Simulation summary

Formula; Symmetry; Theory; Result
AuCuIn2Te4; I-4; PBEsol; "shear modulus (Hill average) 18.19 GPa; Young's modulus (Hill average) 48.73 GPa; elastic constant C11 65.34 GPa; elastic constant C12 43.25 GPa; elastic constant C13 43.20 GPa; elastic constant C33 65.39 GPa"
ordered Cs₀.₈K₀.₂Cl₀.₂I₀.₈; Immm; MACE-MPA-0 (machine-learned potential); "shear modulus (Hill average) 4.37 GPa; Young's modulus (Hill average) 11.33 GPa; highest zone-centre vibration of the computed cell 124.6 cm⁻¹; Poisson's ratio (Hill average) 0.295; longitudinal speed of sound in a polycrystal 2.086 km/s; transverse speed of sound in a polycrystal 1.125 km/s"
SrIrGa₃; I4mm; SevenNet-l3i5 (machine-learned potential); "shear modulus (Hill average) 14.34 GPa; Young's modulus (Hill average) 39.76 GPa; elastic constant C11 82.63 GPa; elastic constant C12 28.29 GPa; elastic constant C13 57.31 GPa; elastic constant C33 95.31 GPa"
Ca₃PdAg₂; P4/mmm; PBEsol; "shear modulus (Hill average) 21.70 GPa; Young's modulus (Hill average) 56.57 GPa; elastic constant C11 70.84 GPa; elastic constant C12 36.71 GPa; elastic constant C13 36.79 GPa; elastic constant C33 69.17 GPa"